{"compound": "TiNiSi4", "space_group": "C2/m", "method": "AM05", "V/N [Å³ per atom]": 14.4}
{"compound": "Sc4SiSeS2", "space_group": "P2/m", "method": "PET-OMat-S (machine-learned potential)", "V/N [Å³ per atom]": 19.2}